compound & system & functional & remark & result \\
\hline
solid Zr(C13H21)(Me)3 (C13H21 has SMILES CC(C)(C)c1cc[c-](C(C)(C)C)c1) & molecular crystal, space group P21/c, 4 formula units per primitive cell, hypothetical packing copied from the Hf analogue & rev-vdW-DF2 & this method missed its lab check on differences between like compounds; this functional's sublimation energies depend on the pseudopotentials & static sublimation energy without vibrational contributions 101.6 kJ mol⁻¹; sublimation enthalpy at 298 K from the static energy with a −2RT correction 96.7 kJ mol⁻¹; crystal dissociation energy into unrelaxed monomers 107.3 kJ mol⁻¹; monomer relaxation energy E(optimized) − E(crystal geometry) -5.7 kJ mol⁻¹ \\
solid Ru(C14H20Si2) (C14H20Si2 has SMILES C[Si](C)(c1ccc[cH-]1)[Si](C)(C)[c-]1cccc1) & molecular crystal, space group P21/c, 4 formula units per primitive cell, hypothetical packing copied from the Os analogue & rev-vdW-DF2 & this method missed its lab check on differences between like compounds; this functional's sublimation energies depend on the pseudopotentials & static sublimation energy without vibrational contributions 115.5 kJ mol⁻¹; sublimation enthalpy at 298 K from the static energy with a −2RT correction 110.5 kJ mol⁻¹; crystal dissociation energy into unrelaxed monomers 118.9 kJ mol⁻¹; monomer relaxation energy E(optimized) − E(crystal geometry) -3.4 kJ mol⁻¹ \\
the sublimation Sb2Cl10(s) → Sb2Cl10(g) (SMILES [Cl][Sb-]1([Cl])([Cl])([Cl])[Cl+][Sb-]([Cl])([Cl])([Cl])([Cl])[Cl+]1) & molecular crystal, space group P21/c, 4 formula units per primitive cell & PBE0-D4//rev-vdW-DF2 & the same calculation in rev-vdW-DF2 missed its lab check on differences between like compounds & static sublimation energy without vibrational contributions 115.1 kJ mol⁻¹; ΔH$_{sub}$(298 K) 110.1 kJ mol⁻¹; dispersion component (D4) of the static energy of sublimation 139.9 kJ mol⁻¹ \\
solid Al2Cu2(OtBu)8 & molecular crystal, space group P-1, 1 formula unit per primitive cell & rev-vdW-DF2 & this method missed its lab check on differences between like compounds; the crystal's bond lengths may be wrong, to judge by measurements; this functional's sublimation energies depend on the pseudopotentials & static sublimation energy without vibrational contributions 178.4 kJ mol⁻¹; sublimation enthalpy at 298 K from the static energy with a −2RT correction 173.4 kJ mol⁻¹; crystal dissociation energy into unrelaxed monomers 186.7 kJ mol⁻¹; monomer relaxation energy E(optimized) − E(crystal geometry) -8.3 kJ mol⁻¹ \\
solid Co(hmds)(tmeda)(C4H14NSi2) (C4H14NSi2 has SMILES C[SiH](C)[N-][SiH](C)C) & molecular crystal, space group P21, 2 formula units per primitive cell & r2SCAN+rVV10//rev-vdW-DF2 & the same calculation in rev-vdW-DF2 missed its lab check on differences between like compounds & static sublimation energy without vibrational contributions 145.3 kJ mol⁻¹; sublimation enthalpy at 298 K from the static energy with a −2RT correction 140.4 kJ mol⁻¹ \\
sublimation Ga2(tBu)2(NEtMe)2Cl2(s) → Ga2(tBu)2(NEtMe)2Cl2(g) & molecular crystal, space group P-421c, 4 formula units per primitive cell, hypothetical packing copied from the Al analogue & rev-vdW-DF2 & this method missed its lab check on differences between like compounds; this functional's sublimation energies depend on the pseudopotentials & static sublimation energy without vibrational contributions 126.3 kJ mol⁻¹; sublimation enthalpy at 298 K from the static energy with a −2RT correction 121.4 kJ mol⁻¹; crystal dissociation energy into unrelaxed monomers 129.1 kJ mol⁻¹; monomer relaxation energy E(optimized) − E(crystal geometry) -2.8 kJ mol⁻¹ \\
InBr$_{3}$ sublimation & layered structure, space group C2/m, 2 formula units per primitive cell & PBE0-D4//rev-vdW-DF2 & the same calculation in rev-vdW-DF2 missed its lab check on differences between like compounds; the volume may be wrong, to judge by measurements & static sublimation energy without vibrational contributions 150.1 kJ mol⁻¹; ΔH$_{sub}$(298 K) 145.2 kJ mol⁻¹; dispersion component (D4) of the static energy of sublimation 82.9 kJ mol⁻¹ \\
solid Ti(C18H24N2)(NMe2)2 (C18H24N2 has SMILES CC1(C)CC(C)(C)CC(c2ccc[n-]2)(c2ccc[n-]2)C1) & molecular crystal, space group P21/c, 4 formula units per primitive cell & rev-vdW-DF2 & this method missed its lab check on differences between like compounds; this functional's sublimation energies depend on the pseudopotentials & static sublimation energy without vibrational contributions 146.1 kJ mol⁻¹; sublimation enthalpy at 298 K from the static energy with a −2RT correction 141.2 kJ mol⁻¹; crystal dissociation energy into unrelaxed monomers 151.8 kJ mol⁻¹; monomer relaxation energy E(optimized) − E(crystal geometry) -5.6 kJ mol⁻¹ \\
MoOF$_{4}$ sublimation & chain structure, space group P21/c, 8 formula units per primitive cell & rev-vdW-DF2 & this method missed its lab check on differences between like compounds; this functional's sublimation energies depend on the pseudopotentials & static sublimation energy without vibrational contributions 60.0 kJ mol⁻¹; ΔH$_{sub}$(298 K) 55.2 kJ mol⁻¹ \\
solid Sn(C8H14NS2)2(Me)2 (C8H14NS2 has SMILES CN(C(=S)[S-])C1CCCCC1) & molecular crystal, space group Pnma, 4 formula units per primitive cell & r2SCAN-D4//rev-vdW-DF2 & the same calculation in rev-vdW-DF2 missed its lab check on differences between like compounds & static sublimation energy without vibrational contributions 167.1 kJ mol⁻¹; sublimation enthalpy at 298 K from the static energy with a −2RT correction 162.1 kJ mol⁻¹; dispersion component (D4) of the static energy of sublimation 112.2 kJ mol⁻¹ \\
solid C5H10Ge (SMILES C#[C][Ge]([CH3])([CH3])[CH3]) & molecular crystal, space group P21, 6 formula units per primitive cell, hypothetical packing copied from the Si analogue & r2SCAN+rVV10//rev-vdW-DF2 & the same calculation in rev-vdW-DF2 missed its lab check on differences between like compounds & static sublimation energy without vibrational contributions 55.0 kJ mol⁻¹; sublimation enthalpy at 298 K from the static energy with a −2RT correction 50.0 kJ mol⁻¹ \\
solid Zr(C12H20N)(C7H7) (C12H20N has SMILES CC(C)(C)c1ccc(C(C)(C)C)[n-]1, C7H7 has SMILES C1=CC=C[CH-]C=C1) & molecular crystal, space group P21/c, 4 formula units per primitive cell & PBE0-D4//rev-vdW-DF2 & the same calculation in rev-vdW-DF2 missed its lab check on differences between like compounds & static sublimation energy without vibrational contributions 100.4 kJ mol⁻¹; sublimation enthalpy at 298 K from the static energy with a −2RT correction 95.5 kJ mol⁻¹; dispersion component (D4) of the static energy of sublimation 113.2 kJ mol⁻¹ \\
solid Ga(MeCN)Cl3 & molecular crystal, space group P21/c & PBE0-D4//rev-vdW-DF2 & the same calculation in rev-vdW-DF2 missed its lab check on differences between like compounds & static sublimation energy without vibrational contributions 119.6 kJ mol⁻¹; ΔH$_{sub}$(298 K) 114.9 kJ mol⁻¹; dispersion component (D4) of the static energy of sublimation 72.1 kJ mol⁻¹ \\
solid Ga(C4H11N)H3 (C4H11N has SMILES CC(C)(C)N) & molecular crystal, space group Pnma, 4 formula units per primitive cell & r2SCAN+rVV10//rev-vdW-DF2 & the same calculation in rev-vdW-DF2 missed its lab check on differences between like compounds & static sublimation energy without vibrational contributions 84.3 kJ mol⁻¹; sublimation enthalpy at 298 K from the static energy with a −2RT correction 79.4 kJ mol⁻¹ \\
solid Bi(C7H14NS2)3 (C7H14NS2 has SMILES CCCCN(CC)C(=S)[S-]) & molecular crystal, space group P-1, 2 formula units per primitive cell & PBE0-D4//rev-vdW-DF2 & the same calculation in rev-vdW-DF2 missed its lab check on differences between like compounds & static sublimation energy without vibrational contributions 234.1 kJ mol⁻¹; sublimation enthalpy at 298 K from the static energy with a −2RT correction 229.2 kJ mol⁻¹; dispersion component (D4) of the static energy of sublimation 217.9 kJ mol⁻¹ \\
solid C15H30N3O6Sb (SMILES CCN(CC)C(=O)[O][Sb]([O]C(=O)N(CC)CC)[O]C(=O)N(CC)CC) & molecular crystal, space group R-3, 2 formula units per primitive cell & PBE0-D4//rev-vdW-DF2 & the same calculation in rev-vdW-DF2 missed its lab check on differences between like compounds & static sublimation energy without vibrational contributions 161.7 kJ mol⁻¹; sublimation enthalpy at 298 K from the static energy with a −2RT correction 156.7 kJ mol⁻¹; dispersion component (D4) of the static energy of sublimation 158.9 kJ mol⁻¹ \\
solid Ru(cod)(acac)2 & molecular crystal, space group P21/c, 4 formula units per primitive cell & rev-vdW-DF2 & this method missed its lab check on differences between like compounds; this functional's sublimation energies depend on the pseudopotentials & static sublimation energy without vibrational contributions 128.7 kJ mol⁻¹; sublimation enthalpy at 298 K from the static energy with a −2RT correction 123.7 kJ mol⁻¹; crystal dissociation energy into unrelaxed monomers 134.5 kJ mol⁻¹; monomer relaxation energy E(optimized) − E(crystal geometry) -5.8 kJ mol⁻¹ \\
solid SiF4 & molecular crystal, space group I-43m, 1 formula unit per primitive cell, hypothetical packing copied from the Ge analogue & r2SCAN-D4//rev-vdW-DF2 & the same calculation in rev-vdW-DF2 missed its lab check on differences between like compounds & static sublimation energy without vibrational contributions 40.5 kJ mol⁻¹; ΔH$_{sub}$(298 K) 35.7 kJ mol⁻¹; dispersion component (D4) of the static energy of sublimation 15.9 kJ mol⁻¹ \\
the sublimation ZrF4(s) → ZrF4(g) & framework structure, space group P42/m, 8 formula units per primitive cell & rev-vdW-DF2 & this method missed its lab check on differences between like compounds; this functional's sublimation energies depend on the pseudopotentials & static sublimation energy without vibrational contributions 199.6 kJ mol⁻¹; ΔH$_{sub}$(298 K) 195.1 kJ mol⁻¹ \\
solid Cr(acac)3 & molecular crystal, space group P21/c, 4 formula units per primitive cell & r2SCAN+rVV10//rev-vdW-DF2 & the same calculation in rev-vdW-DF2 missed its lab check on differences between like compounds & static sublimation energy without vibrational contributions 151.4 kJ mol⁻¹; ΔH$_{sub}$(298 K) 146.4 kJ mol⁻¹ \\
solid Ru(C5H4F)2 (C5H4F has SMILES Fc1cc[cH-]c1) & molecular crystal, space group P21/c, 4 formula units per primitive cell, hypothetical packing copied from the Fe analogue & r2SCAN-D4//rev-vdW-DF2 & the same calculation in rev-vdW-DF2 missed its lab check on differences between like compounds & static sublimation energy without vibrational contributions 91.7 kJ mol⁻¹; ΔH$_{sub}$(298 K) 85.8 kJ mol⁻¹; dispersion component (D4) of the static energy of sublimation 50.3 kJ mol⁻¹ \\
solid Sc(C5Me5)2(allyl) & molecular crystal, space group I-4, 4 formula units per primitive cell, hypothetical packing copied from the Lu analogue & rev-vdW-DF2 & this method missed its lab check on differences between like compounds; this functional's sublimation energies depend on the pseudopotentials & static sublimation energy without vibrational contributions 128.2 kJ mol⁻¹; sublimation enthalpy at 298 K from the static energy with a −2RT correction 123.3 kJ mol⁻¹; crystal dissociation energy into unrelaxed monomers 132.3 kJ mol⁻¹; monomer relaxation energy E(optimized) − E(crystal geometry) -4.1 kJ mol⁻¹ \\
solid C9H27B3N6 (SMILES CN(C)B1N(C)B(N(C)C)N(C)B(N(C)C)N1C) & molecular crystal, space group P-1, 2 formula units per primitive cell & r2SCAN+rVV10//rev-vdW-DF2 & the same calculation in rev-vdW-DF2 missed its lab check on differences between like compounds & static sublimation energy without vibrational contributions 124.8 kJ mol⁻¹; sublimation enthalpy at 298 K from the static energy with a −2RT correction 119.8 kJ mol⁻¹ \\
solid C9H27Ge3P (SMILES [CH3][Ge]([CH3])([CH3])[P]([Ge]([CH3])([CH3])[CH3])[Ge]([CH3])([CH3])[CH3]) & molecular crystal, space group P21/c, 4 formula units per primitive cell, hypothetical packing copied from the Si analogue & rev-vdW-DF2 & this method missed its lab check on differences between like compounds; this functional's sublimation energies depend on the pseudopotentials & static sublimation energy without vibrational contributions 92.1 kJ mol⁻¹; sublimation enthalpy at 298 K from the static energy with a −2RT correction 87.1 kJ mol⁻¹; crystal dissociation energy into unrelaxed monomers 94.4 kJ mol⁻¹; monomer relaxation energy E(optimized) − E(crystal geometry) -2.3 kJ mol⁻¹ \\